First-principles data

Crystal  Theory  Remark  Result
single Sn adatom on the Cu(100) surface  r2SCAN+rVV10  this method missed its lab check on barriers  lowest-barrier direction's hop activation energy 0.499 eV; energy barrier for the exchange mechanism with a surface atom 0.868 eV
single H adatom on the Hf(0001) surface  r2SCAN+rVV10  this method missed its lab check on barriers; the slab's magnetism may be an artefact  lowest-barrier direction's hop activation energy 0.332 eV
single C adatom on the Mo(211) surface  RPBE  the same calculation in r2SCAN+rVV10 missed its lab check on barriers  lowest-barrier direction's hop activation energy 0.889 eV; activation energy for surface diffusion by hopping, second-lowest-barrier direction 0.950 eV
Zr/1T-HfS2 monolayer (single adatom)  HSE06//r2SCAN+rVV10  the same calculation in r2SCAN+rVV10 missed its lab check on barriers; assumes that the spin changes freely along the path  lowest-barrier direction's hop activation energy 1.111 eV
single Nb adatom on the Rh(100) surface  r2SCAN+rVV10  this method missed its lab check on barriers; the adatom is metastable, as it's lower once it enters or rearranges the surface; the program warned about an electronic state  lowest-barrier direction's hop activation energy 1.079 eV; energy barrier for the exchange mechanism with a surface atom 1.164 eV
single Ta adatom on the Ir(100) surface  GGA-PBEsol  the same calculation in r2SCAN+rVV10 missed its lab check on barriers  lowest-barrier direction's hop activation energy 1.555 eV; energy barrier for the exchange mechanism with a surface atom 1.420 eV
adsorbed Ag monomer on compressively strained Au(111) (3%, biaxial)  RPBE  not checked against measurements  lowest-barrier direction's hop activation energy 0.034 eV
single Fe adatom on the W(100) surface  GGA-PBEsol  the same calculation in r2SCAN+rVV10 missed its lab check on barriers  lowest-barrier direction's hop activation energy 1.280 eV; activation energy for surface diffusion by hopping, second-lowest-barrier direction 1.429 eV